{"formula": "Hf0.5Zr0.5O2 (orthorhombic, (100) orientation) on Al2O3 (amorphous)", "case": "O atom (bonded to 3 Al at 1.81 to 1.83 Å; 2.6 Å from the defect's centre; 2.3 Å into the amorphous Al2O3 from the interface) at an O vacancy (charge +2; at the interface) in a stack", "xc": "PBEsol ΔSCF on HSE06 geometries", "remark": "atoms' shifts narrowly missed their lab check; one small model of the interface; the alloy is an ordered stand-in", "ΔEB(O 1s) relative to the same atom in the defect-free system [eV]": 0.76, "O 1s core-level shift in the initial-state approximation, with respect to the same atom in the absence of the defect [eV]": 0.87, "final-state (screening) contribution to the O 1s binding energy shift relative to the same atom in the defect-free structure [eV]": -0.11}
{"formula": "amorphous In-Ga-Zn oxide (In:Ga:Zn = 10:1:1)", "case": "O atom (neighbours In at 2.13 Å (which has 5 O), In at 2.14 Å (5 O), In at 2.29 Å (5 O), In at 2.29 Å (5 O); 2.79 Å from the defect) at an O vacancy (charge +2; the missing O was bonded to 3 In and 1 Zn; nearest metals In at 2.0 Å, Zn at 2.2 Å, In at 2.2 Å, In at 2.9 Å and Zn at 3.1 Å)", "xc": "LAK ΔSCF on r2SCAN geometries", "remark": "not checked against measurements; a learned potential made the glass; includes a lasting rearrangement of the glass; without the cell's charged background, about 0.2 eV higher per unit of positive charge", "O 1s binding energy relative to the average for oxygen in the defect-free film [eV]": 0.67}